{"formula": "AlH2(N(CH3)3) on NiAl(100) terminated by aluminum", "xc": "rev-vdW-DF2", "shortest bond from adsorbate Al to surface Al [Å]": 2.60, "nearest-neighbour H_ads–Al_surf distance [Å]": 1.72, "Al–N bond distance in the adsorbate [Å]": 2.08, "longest C-N bond length in the adsorbate [Å]": 1.49, "longest Al-H bond length in the adsorbate [Å]": 1.82}